Simulation summary

Q: What does rev-vdW-DF2 give for the reaction AlH2(Me-amd)* → AlH(Me-amd)* + H* on Co(0001) (Me-amd: N,N'-dimethylacetamidinate) (remark: the barrier may be too low, as DFT didn't follow the whole path)?
A: The Al–H distance in the transition state, breaking bond is 2.10 Å, the magnitude of the imaginary frequency at the transition state in the rigid-slab approximation is 323 cm⁻¹, the transition-state net Bader charge of the adsorbate is 0.46 e and the zero-point energy correction to the forward activation energy is -0.05 eV.